First-principles data

Within DFT-r2SCAN, a (001)-oriented ErScZr2Ru4 surface (space group P4/mmm) is found to have a specific surface energy of 2.18 J m-2.
CaAgWReO8 (space group P2/c) was studied in DFT-r2SCAN, where its B0 equals 65 GPa.
Within r2SCAN+rVV10, a (21-31)-oriented ZrPd2Be3 surface (space group P6/mmm) is found to have a work function Φ of 4.28 eV.
Si3O6At (space group C2/m) was studied in DFT-r2SCAN, where its cell volume per atom equals 19.7 Å^3/atom.
YTa3S6 (space group P6322) (temperature: 900, bands: hse06, carriers: holes, doping: 19) was studied in r2SCAN's bands fitted to HSE06's (with spin-orbit coupling), where its band gap used in the calculation (HSE06 with spin-orbit coupling) equals 0.88 eV.
Al10Si2P7 (space group I-4m2) was studied in DFT-r2SCAN, where its principal plasma energy ratio ħω_p,mid/ħω_p,max equals 1, its flat-surface solar absorptance equals 69 %, its visible light transmission (VLT) at 200 nm film thickness equals 6 %, its quasi-static Q_LSPR (−ε1/ε2) at 555 nm equals 0.00, its R(555 nm) equals 31 % and its 555 nm reflectivity contrast between light polarizations equals 1 points.
The (0001) surface of phenakite (Be2SiO4) was studied in DFT-r2SCAN, where its specific surface energy equals 1.44 J m-2.
Within r2SCAN+rVV10, Cs2W3Mo3Te6 (space group P-6) is found to have a cell volume per atom of 29.3 Å^3/atom.